Q: What does rev-vdW-DF2 give for CFC(O)O* dissociation to CC(O)O* + F* at the (0001) surface of ruthenium (remark: not checked against measurements)?
A: The reaction energy (each species adsorbed separately) is -0.96 eV.

Q: What does r²SCAN+rVV10 give for the reaction pyrrole → C4H4N* + H* (by C-H scission) on bare copper(111) (lateral cell area: 0.88 nm²)?
A: The C-H distance at the transition state (a bond that the reaction breaks) is 1.64 Å and the lower bound on the transition state's imaginary frequency is 1145 cm-1.

Task: estimate the rev-vdW-DF2 on r²SCAN+rVV10 geometries result for Pt single atom + V_S(top) + V_S(bottom), nearest pair, in free-standing 1T-PtS₂ monolayer (remark: not checked against measurements; the empty opening is metastable).
Answer: barrier to pass through the sheet from where it lands 2.19 eV

Task: estimate the r²SCAN result for the vacancy–Cl complex (VS–ClS) in tungstenite (tungsten disulfide) (P6₃/mmc) (2H polytype, at the measured lattice, charge +1, atom: Cl with 3 W at 2.43 Å, part of the defect).
Answer: Bader charge of Cl (ground state) -0.50 e

Task: estimate the GGA-PBEsol result for the bcc Mo(110) / L12 Al3Li(111) junction (stacking listed from the bottom, 12:3 coincidence supercell, up to 2.5% strain, close-packed rows aligned) (remark: the same calculation in r2SCAN missed its lab check; an idealized interface).
Answer: work of adhesion (between the lower Mo and the upper Al3Li) 3.75 J/m²

Q: What does LAK on r²SCAN geometries give for an H atom (of a hydroxyl; nearest O at 1.001 and 1.63 Å; its O has Zn at 2.06 Å (which has 4 O), Zn at 2.11 Å (4 O), In at 2.25 Å (6 O)) at interstitial H (charge +1; as a hydroxyl; nearest metals Zn at 2.4 Å, Zn at 2.5 Å, In at 2.5 Å, Zn at 2.5 Å and Ga at 2.6 Å) in amorphous In-Ga-Zn oxide (In:Ga:Zn = 5:1:6) (remark: such values missed their lab check, which had only other elements; a learned potential made the glass)?
A: The quadrupole coupling C_Q of ²H is 0.185 MHz and the field-gradient asymmetry η is 0.07.

Task: estimate the transition-state theory on r²SCAN+rVV10 result for the reaction O-[C4H12NSi]* + HfCp2Cl2 → O-Hf(C5H5)2Cl* + [C4H12NSi]Cl (HfCp2Cl2 = dichlorobis(cyclopentadienyl)hafnium) at a full inhibitor layer of bis(dimethylamino)dimethylsilane (bound by SiMe2(NMe2)2 + H* → SiC4H12N* + C2H7N; 2.1 per nm²) on amorphous SiO2 with 4.1 OH per nm² (1.45 nm² cell, gas at 10 Pa) (remark: not checked against measurements; a higher saddle may lie on the way; one patch of a glass that a learned potential made; the slab has a lower form; with estimated vibrations).
Answer: log10 of the prefactor of the reaction from the adsorbed state in s⁻¹ (250 °C) 10.6 and log10 of the rate constant of the reaction from the adsorbed state in s⁻¹ (250 °C) -19.9

Q: What does PBE0-D3(BJ) give for gaseous MoCl4(NMe2)?
A: The Mo-Cl distance (centre to ligand) is 2.306 Å, the Mo-N distance (centre to ligand) is 1.850 Å, the intrinsic atomic orbital charge on the central Mo is 1.27 e and the Bader charge on the central Mo is 2.13 e.

Task: estimate the r²SCAN with semicore states result for a Zn atom (bonded to 4 O at 1.93 to 2.13 Å) in a-InGaZnO₄ model prepared by cooling at 3 K/ps (sample 1, generated by quenching, no defect introduced) (remark: such values missed their lab check; a learned potential made the glass).
Answer: quadrupole coupling C_Q of ⁶⁷Zn 29.1 MHz

Q: What does ωB97M-V//ωB97X-D3(BJ) give for the gas-phase silylation Al(N(CH3)2)3 + SiH4 → Al(N(CH3)2)2(SiH3) + HN(CH3)2 (remark: not checked against measurements)?
A: The reaction enthalpy at 298 K is 80.4 kJ/mol, the Gibbs energy of reaction at 100 °C and 1 bar is 59.6 kJ/mol, the Gibbs energy of reaction at 200 °C and 1 bar is 54.2 kJ/mol, the Gibbs energy of reaction at 300 °C and 1 bar is 48.9 kJ/mol and the Gibbs energy of reaction at 400 °C and 1 bar is 43.5 kJ/mol.

Task: estimate the ωB97M-V//ωB97X-D3(BJ) result for gas-phase elimination of atomic chlorine from CrOCl⁺ yielding CrO⁺ (remark: not checked against measurements; a ground state's spin is unsure).
Answer: dissociation energy at 0 K 3.08 eV

Task: estimate the scalar-relativistic r²SCAN result for a pair of neutral Mn and Zn atoms in vacuum (lowest-energy spin-unrestricted solution found).
Answer: expectation value of S² (0.6 Å apart) 3.76, expectation value of S² (0.7 Å apart) 3.76, expectation value of S² (0.8 Å apart) 3.76, expectation value of S² (0.9 Å apart) 3.75, expectation value of S² (1 Å apart) 0.78 and expectation value of S² (1.1 Å apart) 1.20

Task: estimate the GGA-PBEsol result for cation–anion codoped Pca2₁ ZrO₂ (Y on 12.5% of cation sites, F on 6.25% of anion sites) (σ = 0, one Zr₂₈Y₄O₆₀F₄ SQS supercell, coherent polarization reversal with polar/spacer layer exchange) (remark: the same calculation in r2SCAN+rVV10 missed its lab check; real films switch at far lower fields).
Answer: intrinsic coercive field from the path's steepest slope (forward) 10.1 MV/cm and intrinsic coercive field from the path's steepest slope (backward) 4.7 MV/cm

Q: What does r²SCAN+rVV10 give for tetragonal (P42/nmc) ZrO2 with N on 3.12% of the anion sites and F on 3.12% of the anion sites (supercell of Zr₃₂O₆₀N₂F₂, σij = 0 for all components) (remark: this method missed its lab check)?
A: The mean static permittivity (at fixed strain) is 54.8, the lowest principal static permittivity (at fixed strain) is 19.2, the middle principal static permittivity (at fixed strain) is 63.1 and the highest principal static permittivity (at fixed strain) is 82.3.

Q: What does HSE06 (partly with r²SCAN force constants) + T-matrix and Boltzmann transport give for a C-for-As substitution (CAs) in ZB indium arsenide (-1 charge state, excluding phonon scattering by free carriers) (remark: the same calculation in r2SCAN missed its lab check on dopants that give free carriers; the defect's scattering is probably a little low)?
A: The threshold defect concentration (lowering the lattice thermal conductivity at 300 K by 10%) is 2.8e+19 cm⁻³ and the threshold defect concentration (lowering the lattice thermal conductivity at 300 K by 50%) is 4.5e+20 cm⁻³.

Q: What does r²SCAN-D4//ωB97X-D3(BJ) give for the product complex of the gas-phase silylation MoBr4 + Si2H6 → Mo(SiH3)Br3 + SiH3Br (triplet) (remark: not checked against measurements)?
A: The enthalpy at 298 K relative to the separated reactants is 3.6 kJ/mol.

Q: What does transition-state theory on ωB97M-V//PBE0-D3(BJ) give for the gas-phase reaction Ti(MeCp)(OiPr)3 → Ti(MeCp)(OH)(OiPr)2 + propene (remark: not checked against measurements)?
A: The log10 of the high-pressure rate constant in s⁻¹ (200 °C) is -14.7, the log10 of the high-pressure rate constant in s⁻¹ (300 °C) is -9.8 and the log10 of the high-pressure rate constant in s⁻¹ (400 °C) is -6.3.

Q: What does ωB97X-D3(BJ) give for the product complex of the gas-phase reaction Si(CH3)2(N(CH3)2)2 + SiH(OSiH3)3 → SiH(CH3)2(N(CH3)2) + Si(OSiH3)3(N(CH3)2) (singlet; second reactant: a molecular model of a hydride; surface modeled: silica)?
A: The Si-N distance (bond that the reaction breaks) is 4.17 Å, the Si-N Mayer bond order (bond that the reaction breaks) is 0.00, the Si-H distance (bond that the reaction breaks) is 3.19 Å, the Si-H Mayer bond order (bond that the reaction breaks) is 0.00, the Si-H distance (bond that the reaction forms) is 1.49 Å and the Si-H Mayer bond order (bond that the reaction forms) is 0.93.

Q: What does r²SCAN+rVV10//rev-vdW-DF2 give for NO adsorbed on Si-terminated TaSi2(10-12) (remark: the same calculation in rev-vdW-DF2 missed its lab check on binding energies; the surface itself rearranges)?
A: The harmonic free energy of adsorption at 10 Pa (200 °C) is -1.64 eV, the harmonic free energy of adsorption at 10 Pa (300 °C) is -1.38 eV and the harmonic free energy of adsorption at 10 Pa (400 °C) is -1.13 eV.

Task: estimate the transition-state theory on r²SCAN+rVV10 result for tetrakis(dimethylamido)hafnium adsorbed on a full inhibitor layer of (dimethylamino)trimethylsilane (bound by SiMe3(NMe2) + H* → SiC3H9* + C2H7N; 2.5 per nm²), less one molecule per cell, on amorphous HfO2 with 6.7 OH per nm² (1.19 nm² cell) (remark: not checked against measurements; one patch of a glass that a learned potential made; with estimated vibrations).
Answer: Arrhenius activation energy of molecular desorption (250 °C) 0.92 eV, log10 of the prefactor of molecular desorption in s⁻¹ (250 °C) 19.1, log10 of the rate constant of molecular desorption in s⁻¹ (150 °C) 8.1, log10 of the rate constant of molecular desorption in s⁻¹ (250 °C) 10.2 and log10 of the rate constant of molecular desorption in s⁻¹ (350 °C) 11.6

Q: What does r²SCAN+rVV10//rev-vdW-DF2 give for the reaction CH3CH2CH3* → CH3CH2CH2* + H* on Mo/Si-terminated tetragonal MoSi2(110) (remark: not checked against measurements)?
A: The reaction energy (each species adsorbed separately) is 0.39 eV.

Q: What does optB88-vdW//PBE0-D3(BJ) give for the gas-phase reaction Si(CH3)3(OH) → Si(CH2)(CH3)2 + H2O (remark: not checked against measurements)?
A: The reaction enthalpy at 298 K is 301.0 kJ/mol.

Task: estimate the rev-vdW-DF2 result for a 5-atom Ag cluster on graphene (unreacted with the surface) (remark: the same calculation in r2SCAN+rVV10 missed its lab check; the program warned about an electronic state).
Answer: energy of the heaped or upright form less the flat-lying form 0.18 eV

Q: What does TASK give for an O vacancy near the interface of HfO2/SiO2 on Si(001) (3.5 Å into the amorphous HfO2 from interface 2, the first interface of SiO2 with HfO2, at a site bonded to 3 Hf) (remark: one site in one model; one charge is only metastable; the glass itself may hold the carrier; the defect moves or rebonds away from this site; a lower structure may be missing; the same calculation in HSE06 missed its lab check)?
A: The transition level above valence band of Si (+2/0) is 1.52 eV.

Task: estimate the r²SCAN with HSE06 band edges result for an Er-for-Hf substitution (ErHf) in HZO (Cmmm) (growth conditions chosen to minimise the dopant's formation energy, chemical potentials of -8.1 eV (Er) and -9.21 eV (Hf) referenced to the elements) (remark: the host itself is unstable; the chemical potentials are unsure; the guest's 4f shell is frozen; not checked against measurements).
Answer: formation energy with Fermi level at valence band top (charge +1) 2.19 eV, formation energy with Fermi level at valence band top (charge -1) 2.52 eV and formation energy with Fermi level in mid gap -0.13 eV

Task: estimate the r²SCAN result for an O vacancy holding one H in amorphous In-Ga-Zn oxide (In:Ga:Zn = 1:1:4) (charge -1, with H bonded to Zn at 1.65 Å, Zn at 1.77 Å, and 2.55 Å from the nearest O) (remark: a learned potential made the glass; this method's wavenumbers just missed their lab check).
Answer: highest harmonic wavenumber of H 1512 cm-1 and Bader charge of H -0.44 e

Task: estimate the ωB97M-V/SMD//B3LYP-D4 with no outer waters result for the aqueous conversion of [ZrF2(H2O)6]²⁺ (dodecahedral, singlet) to [ZrF2(H2O)5]²⁺ (capped trigonal prismatic, singlet) (water in the balanced reaction taken as liquid) (remark: not checked against measurements).
Answer: standard Gibbs energy change at 25 °C 5.1 kJ/mol

Task: estimate the r²SCAN result for a Ga atom (neighbours O at 1.91, 1.94, 1.94, 1.94 and 2.03 Å; nearest metal Ga at 2.87 Å; 2.43 Å from the defect) at an O vacancy (charge +1; the missing O was bonded to 2 Ga; nearest metals Ga at 1.9 Å, Ga at 2.4 Å, Zn at 2.7 Å, Ga at 2.9 Å and Zn at 3.0 Å) in amorphous In-Ga-Zn-O (In:Ga:Zn = 1:4:1) (remark: not checked against measurements; a learned potential made the glass; this method's Ga and In couplings were 30 to 70% too small in two measured radicals; the isotropic part lacks core polarization; this form is never the stable one in HSE06).
Answer: isotropic ⁶⁹Ga hyperfine coupling 72.8 MHz, principal ⁶⁹Ga hyperfine value (smallest in size) 66.9 MHz, principal ⁶⁹Ga hyperfine value (middle in size) 67.2 MHz and principal ⁶⁹Ga hyperfine value (largest in size) 84.3 MHz

Task: estimate the PBE0-D3(BJ)//ωB97X-D3(BJ) result for the ionizing electron–CuCl(PF₃) collision in the gas phase that yields the CuCl cation, a neutral PF₃ fragment and 2 free electrons (remark: not checked against measurements).
Answer: thermochemical threshold energy at 0 K 11.56 eV

Task: estimate the ωB97M-V//ωB97X-D3(BJ) result for gaseous RuOF4.
Answer: energy of the triplet relative to the singlet 39.7 kJ/mol

Q: What does HSE give for interstitial N in wurtzite ZnO (P63mc) (charge +1, spin 1, about Cs symmetry, nucleus: Zn with 3 O at 1.92 to 1.93 Å and 1 N at 2.07 Å, 2.07 Å from the atom with the most spin, mean of 2 alike)?
A: The quadrupole coupling eQVzz/h of ⁶⁷Zn is 37.2 MHz, the field-gradient asymmetry η is 0.09, the net spin on the atom (in its Voronoi cell) is 0.049 electrons, the net s spin on the atom (in its PAW sphere) is 0.002 electrons, the net p spin on the atom (in its PAW sphere) is 0.021 electrons and the net d spin on the atom (in its PAW sphere) is 0.025 electrons.

Task: estimate the CCSD(T)//ωB97X-D3(BJ) result for the gas-phase dissociative ionization e⁻ + GaCpMe → GaCp⁺ + CH3 + 2 e⁻ (remark: not checked against measurements).
Answer: thermochemical threshold energy at 0 K 8.50 eV